Simulation summary

Formula, Symmetry, Functional, Result
monoclinic RuIn₂SbO₈, "P2/c, monoclinic", "LDA+U, by the generalised Bloch theorem", spin-spiral energy gain over the lowest collinear state from the generalized Bloch theorem 1.3 meV per magnetic atom; spin-spiral wavelength λ (generalised Bloch theorem) 11 Å
Sc6Mn3Ni7Ga2, C2/m, "LDA, by the generalised Bloch theorem", spin-spiral energy gain over the lowest collinear state from the generalized Bloch theorem 0.0 meV per magnetic atom
monoclinic CrFe₃O₆, "Cm, monoclinic", "LDA+U, by the generalised Bloch theorem", spin-spiral energy gain over the lowest collinear state from the generalized Bloch theorem 13.0 meV per magnetic atom